Calculations on the reaction SiHN(C(CH3)(NCH(CH3)2))(CH(CH3)2)* → iPr-amd* + SiH* on Ni/Si-terminated NiSi(010) (axes b < a < c) (iPr-amd: N,N'-diisopropylacetamidinate) with rev-vdW-DF2 yield a N-Si bond length in the transition state (breaking bond) of 2.56 angstrom, a ν_imag of the transition state (magnitude, slab frozen) of 84 1/cm, a net charge on the adsorbate at the saddle point (Bader partitioning) of -0.42 e and a zero-point vibrational energy correction to the forward reaction barrier of -0.01 eV. With rev-vdW-DF2, we obtain for the reaction SiH3N(CH3)2* → N(CH3)2* + SiH3* on Si-terminated tetragonal WSi2(112) a N-Si bond length in the transition state (breaking bond) of 2.19 angstrom, a ν_imag of the transition state (magnitude, slab frozen) of 24 1/cm, a net charge on the adsorbate at the saddle point (Bader partitioning) of -0.45 e and a zero-point vibrational energy correction to the forward reaction barrier of -0.05 eV. Calculations on the reaction SiBr3N(CH3)2* → N(CH3)2* + SiBr3* on Si-terminated TaSi2(10-12) with rev-vdW-DF2 yield a N-Si bond length in the transition state (breaking bond) of 2.26 angstrom, a ν_imag of the transition state (magnitude, slab frozen) of 95 1/cm, a net charge on the adsorbate at the saddle point (Bader partitioning) of -0.81 e and a zero-point vibrational energy correction to the forward reaction barrier of -0.05 eV. With rev-vdW-DF2, we obtain for the reaction SiH2N(C(CH3)(NCH(CH3)2))(CH(CH3)2)* → iPr-amd* + SiH2* on Si-terminated CoSi2(111) (iPr-amd: N,N'-diisopropylacetamidinate) a N-Si bond length in the transition state (breaking bond) of 2.35 angstrom, a ν_imag of the transition state (magnitude, slab frozen) of 138 1/cm, a net charge on the adsorbate at the saddle point (Bader partitioning) of -0.33 e and a zero-point vibrational energy correction to the forward reaction barrier of -0.05 eV.